DFT results

| compound | space group | case | theory | remark | result |
|---|---|---|---|---|---|
| N adatom defect on a suspended 1T-SnS₂ monolayer | - | - | HSE06 | a further charge may be stable | thermodynamically stable charge state with the Fermi level at mid-gap 0.00 e; maximum stable charge state 2 e; stable charge state, min. -1 e |
| Si dangling bond (backed by two N and one O) with P in place of the Si near the interface of Si4O5N2 on Si(001) | - | 4.1 Å into the amorphous Si4O5N2 from interface 1 | HSE06 | one site in one model; this method missed its lab check | P3̄1 Fermi contact hyperfine constant A_iso of the most spin-polarized atom, charge state -1 266.4 MHz |
| uncovered (111) face of CoSi₂ with a terminal silicon–cobalt–silicon trilayer | - | C atom (bonded to 3 H and N) of intact adsorbed MeNH2, coverage 0.91 per nm² | RPBE ΔSCF on r²SCAN+rVV10 geometries | not checked against measurements | core-level C 1s binding-energy shift (relative to C bonded to 3 H and N in gaseous MeNH2, after adding the adsorbate-free surface's work function) -0.27 eV |
| a-InGaZnO (In:Ga:Zn = 4:2:3) | - | O atom (bonded to 2 In and 2 Zn; 3.59 Å from the defect) at an O vacancy (charge +2; the missing O was bonded to 1 Ga and 2 Zn; nearest metals Zn at 2.0 Å, Ga at 2.1 Å, Zn at 2.3 Å, In at 3.5 Å and Ga at 3.6 Å) | r²SCAN | such values missed their lab check; a learned potential made the glass | electric quadrupole coupling constant C_Q of the O-17 nucleus 3.05 MHz; asymmetry parameter η of the electric field gradient tensor 0.86 |
| H impurity at the Σ7 (213̄0)[0001] symmetric tilt grain boundary in hexagonal close-packed Ru | - | one solute atom per 0.61 nm² | r²SCAN | not checked against measurements; the host has moments that may be an artifact | solute segregation energy at the fracture surface, lowest-energy site of both surfaces, relative to an interstitial site in bulk Ru (negative means attraction to the surface) -0.90 eV |
| H⁻ formation from gaseous CH₂FCF₃ by electron-induced ion-pair dissociation, leaving CF₃CHF⁺ | - | parent molecule: 1,1,1,2-tetrafluoroethane | B2GP-PLYP-D3(BJ)//ωB97X-D3(BJ) | not checked against measurements | thermodynamic threshold energy at 0 K 13.38 eV |
| Na_W defect in a free-standing 2H-WSe₂ monolayer | - | - | r²SCAN+rVV10 | such values missed their lab check | E(1-/2-) - E_VBM 1.82 eV; E_CBM - E(1-/2-) -0.11 eV; vacuum-referenced (-1/-2) charge transition level -3.53 eV |
| Al1 Ni1 | Pm3̄m | substitutional Ru impurity at the Ni site | r²SCAN | - | ΔV_rel, 216-site supercell 3.8 Å³; minimum interatomic distance between the defect atom and Al 2.51 Å; Bader charge of the Ru defect atom -3.14 e |
| an adlayer of atomic Zr on Si-terminated ZrSi2(021) (axes c < a < b) | - | 0.92 nm² cell | r²SCAN+rVV10//rev-vdW-DF2 | not checked against measurements; may include the slab's own magnetism | ΔEf per adsorbate at 9.8 nm^-2 vs. Zr(s), mean -0.37 eV |
| HBr adsorbate on a clean InP(110) substrate | - | coverage 0.68 per nm², intact | rev-vdW-DF2//r²SCAN+rVV10 | the same calculation in r2SCAN+rVV10 missed its lab check; at best metastable, as a reacted form is lower in r2SCAN+rVV10 | energy of adsorption, negative when adsorption is favorable -0.36 eV |
| amorphous HfO2 with 6.7 OH per nm² | - | reaction OH* + EtOH → OEt* + H2O (EtOH = ethanol), 1.19 nm² cell, gas at 10 Pa | transition-state theory on HSE06-D3(BJ)//r²SCAN+rVV10 | r2SCAN+rVV10 missed its lab check on sticking probabilities; one patch of a glass that a learned potential made | log10 of the site-normalised net rate (s⁻¹) at 150 °C, parallel reactions not considered 4.5; log10 of the site-normalised net rate (s⁻¹) at 250 °C, parallel reactions not considered 4.4; log10 of the site-normalised net rate (s⁻¹) at 350 °C, parallel reactions not considered 4.2; log10 of the site-normalised net rate (s⁻¹) at 450 °C, parallel reactions not considered 3.8 |
| isolated neutral Zn–W atom pair | - | lowest electronic state found, classical scattering by the repulsive part of the potential, by centre-of-mass energy | scalar-relativistic MP2 | not checked against measurements; less sure, as one determinant describes the pair poorly | momentum transfer cross-section σmt at a collision energy of 100 eV 4.36 Å²; momentum transfer cross-section σmt at a collision energy of 300 eV 2.79 Å² |